DFT results

According to PW91, cubic BaF₂ in Fm3̄m has a lowest q = 0 optical phonon frequency ν_opt (minus sign if imaginary) of 170.9 cm^-1.
According to PBEsol, ZrWTe₈ in P422 (+1.2% biaxial strain in the (001) plane) (remark: doubtful) has a N(E) within ~0.2 eV of E_F of 0.295 states/eV per atom.
According to revTPSS, SrCaSn₂O₆ in P4/mmm (remark: doubtful: it includes the strain energy of another functional's geometry) has a formation enthalpy of -2.3 eV atom⁻¹.
According to r2SCAN, SrVN2 in P4/nmm (at 20 GPa) has a N(E) within ~0.2 eV of E_F of 0.641 states/eV per atom.
According to LDA, CdMnSSe in R3m (remark: not the ground state; doubtful) has a N(E) within ~0.2 eV of E_F of 0.391 states/eV per atom and a spin polarization near the Fermi level of 0.51 %.
At the PBEsol level, vacancy-ordered double perovskite Cs₂SnBr₆ shows a calculated bandgap energy of 1.3 eV.
According to PBEsol, Cu2CoSn in Fm-3m has an atomic volume of 13 Å3/atom.
According to PET-OMat-S (machine-learned potential), TlInAsBr in Fmmm has a formation enthalpy of -0.3 eV atom⁻¹.
At the PET-OMAD-S (machine-learned potential) level, Hf₂Zr₃TiN₆ in P3m1 (-3.6% biaxial strain in the (0001) plane) shows an E_strained − E_unstrained of 37.57 meV/atom and a ⟨σ_∥⟩ (tension positive) of -16.02 GPa.
According to PBE, a two-dimensional (2D) nanosheet of VSnSe₄ (+0.75% biaxial strain in its plane) has a calculated bandgap energy of 0.0 eV.
At the LDA (VWN) level, hexagonal Gd₂O₃ in P3̄m1 (+0.5% biaxial strain in the (0001) plane) (remark: doubtful: it includes the strain energy of another functional's geometry) shows an E_strained − E_unstrained of 2.599 meV/atom.
At the r²SCAN+D3(BJ) level, H₁₂CuPbN₂O₆ in P1̄ shows a crystallographic density D_x of 3.950 g cm⁻³, a mean NN distance of 1.098 Å, a cell length a of 4.797 Å, a unit-cell edge length b of 5.685 Å, a c lattice constant of 6.701 Å and a mean bond length between the Pb site and its 6 nearest neighbours of 2.181 Å.
At the r2SCAN level, Y₆ScInN₈ in C2/m (+4.5% uniaxial strain along [100]) shows an effective mass of electrons of 0.29 m0.
According to PBE, CoPt3GeSi3 in Pm (at 4 GPa) has a longest Pt–neighbour distance in the first coordination sphere of 2.943 Å and a volumetric strain of -2.139 %.
At the PBE level, ZnGeO₃ in R3̄ (on the lattice of ZnSnO3) (remark: without LO-TO splitting) shows a highest optical phonon frequency at Γ of 573 cm^-1.
According to PBE, NbAl in Cmmm has a N(E) within ~0.2 eV of E_F of 0.479 states/eV per atom, a mean Fermi velocity ⟨v_F⟩ of 5.142 10⁵ m/s, a Hill shear modulus of 70.13 GPa, a VRH Young's modulus of 181.3 GPa, a Voigt-Reuss-Hill Poisson ratio ν_VRH of 0.293 and a longitudinal sound velocity v_l (polycrystalline) of 6.359 km s⁻¹.
According to r2SCAN, LiAgCo₂O₄ in P6₃/mmc has a largest single-site spin moment (m_max) of 0.000 Bohr magnetons.
According to PBEsol, Nb5Ge3 in I4/mcm has a formation enthalpy of -0.6 eV atom⁻¹.
According to PET-OMat-S (machine-learned potential), La₃YO₆ in Cm (+1% biaxial strain in the (001) plane) has an E_strained − E_unstrained of 2.219 meV/atom and a ⟨σ_∥⟩ (tension positive) of 2.178 GPa.
According to r²SCAN+D3(BJ), PtTe2 in P-3m1 has a N(E) within ~0.2 eV of E_F of 0.393 states/eV per atom and a mean Fermi velocity ⟨v_F⟩ of 5.549 10⁵ m/s.
At the PBE+D3(BJ) level, InTe in P6̄m2 (+1.5% biaxial strain in the (0001) plane, other dimensions held) shows an E_strained − E_unstrained of 2.605 meV/atom and a ⟨σ_∥⟩ (tension positive) of 0.936 GPa.
At the PBEsol level, PbCdTe₂ in R3̄m shows a bulk modulus B of 50 GPa.
According to PBEsol, rutile FeF₂ in P4₂/mnm has a largest single-site spin moment (m_max) of 3.487 Bohr magnetons. In experiments on it, the ordered moment is 4 μB (for Fe, 23 K).
At the PBEsol+D3(BJ) level, a two-dimensional (2D) nanosheet of GaTe shows an E_vac − E_VBM of 5.3 eV.